First-principles data

1. In3GaAl2P4As2 (Cm): SevenNet-l3i5+D3(BJ) (machine-learned potential) E_form -0.34 eV atom⁻¹
2. MnCr2Ta (F-43m, cubic), (111) in-plane biaxial strain of +2.4%: PBEsol mean atomic volume 12.8 A^3/atom
3. ZnAgAsO4 (I-4, tetragonal): MACE-MPA-0 (machine-learned potential) bulk modulus 51 GPa
4. ScSeCl (F-43m, cubic): DD-r2SCANH optical absorption threshold at 10 per micron 3.227 eV, R at 589 nm 22.92 %, n(589 nm) 2.837, imaginary refractive index (589 nm) 0.000, n(193 nm) 0.951, imaginary refractive index (193 nm) 0.976
5. Hg5CdS4Te2 (P3m1, trigonal), uniaxial strain ∥ [11-20]: +3%, transverse dimensions constant: PBEsol (remark: without LO-TO splitting) highest Γ-point phonon frequency 262 1/cm
6. AuBaP (P6_3/mmc, hexagonal): LDA E_form -0.95 eV atom⁻¹
7. TiSiO4 (Cmmm, orthorhombic), under +3% shear between [010] and [001]: DD-RSH-CAM calculated band gap 3.69 eV
8. TaYO4 (Cmc2_1, orthorhombic): MACE-MPA-0+D3(BJ) (machine-learned potential) bulk modulus 113 GPa
9. Y2ScInN4 (P4mm), +1% biaxial strain in the (001) plane: r2SCAN strain energy E_s 2.487 meV/atom, average in-plane stress (σ_xx + σ_yy)/2 (tensile > 0) 3.139 GPa
10. Sn2AsSe (R-3m, rhombohedral): HSE06 minimum optical phonon frequency ω_min at the Γ point (imaginary modes negative) -41.58 1/cm
11. GeFBr (Pmn2_1, orthorhombic): r2SCAN+rVV10 (remark: without LO-TO splitting) highest Γ-point phonon frequency 500 1/cm
12. In2S2Te (I4_1md, tetragonal): WC (remark: doubtful) hole effective mass (harmonic mean over directions) 2.245 mₑ
13. SnPd5As (P4/mmm, tetragonal): vdW-DF-C09 (remark: doubtful: it includes the strain energy of another functional's geometry) E_form -0.42 eV atom⁻¹
14. Mg2B (P-3m1, trigonal): HSE06 (remark: without LO-TO splitting) highest Γ-point phonon frequency 841 1/cm
15. Pt4BaO8 (R-3m, rhombohedral): r2SCAN-L (remark: doubtful: a missing or small moment may come from starting with too little spin, or none) mean density of states in a window of roughly ±0.4 eV centred on E_F 0.652 states/eV per atom
16. CoTiSb (P4/nmm, tetragonal): r2SCAN minimum optical phonon frequency ω_min at the Γ point (imaginary modes negative) 86.89 1/cm
17. GaAuS2 (I-42d, tetragonal): PBEsol E_form -0.38 eV atom⁻¹
18. MoBr6 (R-3, rhombohedral), under 4 GPa: HSE06 calculated band gap 0.42 eV
19. HgNaSbS4 (I-4, tetragonal), fixed NaHgPS4 cell: r2SCAN static ε_r 11.2
20. RuPdZnGa (F-43m): WC mean density of states in a window of roughly ±0.2 eV centred on E_F 0.348 states/eV per atom, average electron speed at the Fermi level 6.206 10⁵ m/s
21. AlGa3Zn2O8 (R-3m, rhombohedral), (0001) in-plane biaxial strain of -3%: PBEsol (remark: doubtful: two programs disagree under PBEsol) strain energy E_s 23.73 meV/atom
22. Li2ZrY (Fm-3m, cubic): PBEsol bulk modulus 43 GPa
23. InLuF4 (C2/c, monoclinic): r2SCAN mean atomic volume 17.8 A^3/atom
24. HgSn2Pb2S5 (Cm, monoclinic): rev-vdW-DF2 mean atomic volume 26.5 A^3/atom